Calculated properties

PBEsol ΔSCF on r2SCAN+rVV10 geometries gives a surface Co atom (bonded to H and 7 Si; 0.6 Å below the adsorbate-free surface's top heavy atom) beside reacted B2H6 (split into B2H5 (on Co and Si) and H (on Co)) on clean Si-Co-Si trilayer-terminated CoSi2(111) (adsorbed at an areal density of 0.91/nm²) (remark: its lab check passed, but had no case like this; other products may be lower) a core-level Co 2p3/2 binding-energy shift (relative to the substrate's own line) of -0.05 eV.